Ta$_{3}$HfC$_{4}$ in P4/mmm, tetragonal by DFT (PBEsol) -> elastic stiffness c33 687.4 GPa, elastic stiffness c44 182.8 GPa, Poisson's ratio (Voigt–Reuss–Hill average) 0.221, longitudinal sound speed in the polycrystalline material 6.559 km s⁻¹, polycrystalline transverse sound velocity 3.927 km s⁻¹, Debye temperature derived from elastic moduli 578.0 K